Q: What does HSE06-D3(BJ)//r2SCAN+rVV10 with a ωB97M-V cluster correction give for the etch step (*O)SiF3 + COF2(g) → *OCOF + SiF4(g) (COF2 breaking the last Si-O back bond; once the site has reacted with 1 HF) on amorphous SiO₂ with a surface F coverage of 4.1 nm⁻² (Si center with bond distances of 1.56, 1.57 and 1.57 Å to F and 1.61 Å to O before reaction, 1.61 Å bond cleaved, 1.45 nm² simulation cell) (remark: r2SCAN+rVV10 missed its lab check on barriers; one patch of a glass that a learned potential made; one site of one small amorphous model; the surface is metastable, as it has a lower form)?
A: The E(TS) − E(adsorbed reactants) is 1.42 eV, the transition-state energy relative to the separated reactants is 1.21 eV, the transition-state energy relative to the adsorbed products is 1.89 eV and the effective activation energy Ea,eff (largest rise from any state to any subsequent state, desorption included) is 1.42 eV.

Task: estimate the ωB97M-V//r2SCAN+rVV10 result for the reaction Si-H* + Ru(C6H6)(chd) → Si-Ru(chd)(C6H6·H)* (Ru(C6H6)(chd) = (benzene)(1,3-cyclohexadiene)ruthenium) on H-terminated Si(100)-(2×1), one H per surface dimer atom (slab cell with a surface area of 1.18 nm²) (remark: r2SCAN+rVV10 missed its lab check on barriers; a higher saddle may lie on the way; a lower path may exist; an unconfirmed saddle).
Answer: ETS − EIS, with the adsorbed state as initial state (IS) 1.11 eV and transition-state energy relative to the separated reactants 0.40 eV